{"compound": "cyclo[CH(CH2CH3)CH2CH2CH2CH2]* on Al/Ru-terminated RuAl(110)", "method": "rev-vdW-DF2", "longest C-C bond length in the adsorbate [angstrom]": 1.55, "intramolecular C–H bond length of the adsorbed species [angstrom]": 1.15}